Simulation summary

MgZnAsI (R-3m) was studied in PET-OMat-S+D3(BJ) (machine-learned potential), where its volume per atom equals 24 A^3/atom.